Simulation summary

crystal & space group & system & functional & remark & result \\
\hline
clean (110) surface of InAs & - & F atom (in F5W; bonded to W; F-W 1.89 Å) of the adsorbed product of the step WF6 → WF5* + F*, coverage 0.64 per nm² & r2SCAN ΔSCF on r2SCAN+rVV10 geometries & not checked against measurements; the product may have lower forms; less sure, as electrons probably drifted into a level that the hole pulls down & E$_{B}$(F 1s) − E$_{B}$(F 1s, F bonded to W in WF$_{6}$ gas) -4.31 eV; core-hole screening part of the F 1s CLS relative to F bonded to W in an isolated WF$_{6}$ molecule -2.62 eV \\
reaction of the HF$_{2}$⁻ anion with AlF$_{2}$(H$_{2}$O)–OAl(OH)$_{2}$(H$_{2}$O) (model compound for Al$_{2}$O$_{3}$) that cleaves the Al–O linkage in water & - & 3 further explicit waters, etchant at 1 mol/L, a path on which the metal first binds the new group & ωB97M-V/C-PCM//B3LYP-D4 & this method missed its lab check; the metal has fewer neighbors than in many solids, so may react far more easily than its film; the metal may hold too few waters; ωB97M-V's barriers on metals are below measured ones; forms with a further bridge, which can be much lower, were left out & activation free energy at 25 °C (largest rise from the reactants or any earlier minimum) 35.1 kJ mol⁻¹; log10(k$_{Eyring}$/s⁻¹) per bond at 25 °C with 1 mol/L etchant 6.7 \\
anatase titanium dioxide & - & Bi$_{Ti}$ center, charge 0, spin 1/2, about D2d symmetry, nucleus: Ti with 6 O at 1.89 to 2.04 Å, 3.85 Å from the atom with the most spin, mean of 4 alike & r2SCAN on HSE06 geometries & this charge is never the stable one & ⁴⁷Ti quadrupolar coupling constant -23.0 MHz; spin density integrated over the atom's Voronoi cell 0.021 electrons \\
interstitial oxygen near the 4H-SiC(11-20)/SiO$_{2}$ interface & - & 0.8 Å into the amorphous SiO2 from interface 1, bonded to 2 Si at charge +1, bonded to 2 Si at charge -2, Fermi level at the VBM of 4H-SiC, against O2 molecules & HISS & one site in one model; the defect moves or rebonds away from this site; a charge may be bound only by the small cell; not checked against measurements & formation energy of the +1 charge state 0.02 eV \\
AlMo$_{3}$ & Pm-3n & Ti diffusion by exchange with a vacancy, on Mo's site, paired with a vacancy of Mo & PBEsol on r2SCAN geometries & not checked against measurements & solute–vacancy binding enthalpy at 0 K (positive when the pair is bound) 0.10 eV \\
H$_{3}$PO$_{4}$-aided aqueous reaction of water with the SiO$_{2}$ model cluster Si(OH)$_{3}$-OSi(OH)$_{2}$F that breaks the Si–O bond & - & 3 further explicit waters, etchant at 1 mol/L, associative path & ωB97M-V/SMD//B3LYP-D4 & this method missed its lab check & activation free energy at 25 °C (largest rise from the reactants or any earlier minimum) 66.9 kJ mol⁻¹; log10(k$_{Eyring}$/s⁻¹) per bond at 25 °C with 1 mol/L etchant 1.1; decimal logarithm of the second-order Eyring rate coefficient per bond in dm³ mol⁻¹ s⁻¹ at 25 °C and infinite dilution 1.1 \\
beta-gallium oxide & C2/m & Zr$_{Ga}$–Fe$_{Ga}$ center, in its lowest form at each charge & DD-r2SCAN & not checked against measurements & Ω$_{rel}$ at q = 0 13.2 Å³ \\
monoclinic HfO2 & P21/c & Nb on Hf's site next to interstitial O, charge 0, spin 1/2, about C1 symmetry, nucleus: Nb with 7 O at 1.93 to 2.33 Å, part of the defect, 3.66 Å from the atom with the most spin & DD-PBE0 on HSE06 geometries & transition-metal guests' couplings missed their lab check; this charge is never the stable one & isotropic HFCC of niobium-93 0.14 MHz; axial part (A∥ − A$_{iso}$)/2 of the niobium-93 hyperfine tensor 0.36 MHz \\
bare ruthenium (0001) substrate & - & band of the Ru-C stretch of CH bonded to two C and Ru (mixed with the skeletal bend at CH bonded to two C and Ru; the higher in wavenumber of 2 such; one mode per cell) at the reacting site after the step RuCp2 → Ru(C5H5)* + C5H5*, 1.0 nm² cell & DFT-PBEsol & such values missed their lab check in r2SCAN+rVV10; the product may have lower forms & harmonic normal-mode frequency 412 cm^-1 \\
Si_Ga defect near the interface between amorphous SiO$_{2}$ and the amorphous InGaZnO$_{4}$ beneath it & - & 0.7 Å into the amorphous InGaZnO4 from interface 2, at a site bonded to 4 O & TASK & one site in one model; shallow levels aren't counted & stable defect charge from VBM to CBM of amorphous InGaZnO$_{4}$ 1 e \\
interstitial H in non-crystalline Sn-Zn oxide of metal ratio Sn:Zn = 1:1 & - & charge -1, as a hydroxyl whose O is bonded to Zn at 1.96 Å, Sn at 2.12 Å, with the next O 1.75 Å from H & DFT (r2SCAN) & a learned potential made the glass; this method's wavenumbers just missed their lab check & harmonic O-H stretching frequency 3282 cm^-1; d_O-H 0.989 Å; Bader charge of H 0.62 e \\
Se-for-anion substituted Pca21 Hf$_{0.5}$Zr$_{0.5}$O$_{2}$, 3.12% of the anion sites & - & stress-free, one quasi-random Hf16Zr16O62Se2 cell, lowest unconstrained path found for polarization reversal in 32 formula units & HSE06 on r2SCAN+rVV10 geometries & - & calculated bandgap energy (at the transition state) 3.35 eV \\